First-principles data

aqueous [FeF3(OH)(H2O)2]⁻, distorted octahedral, sextet
functional: B3LYP-D4/C-PCM with no outer waters
shortest bonded Fe–F distance: 1.909 Å
length of the longest iron–fluorine bond: 1.918 Å
Fe–O(hydroxide) bond distance: 1.909 Å
d_min(Fe–OH2): 2.280 Å
greatest iron–oxygen bond length to an aqua ligand: 2.311 Å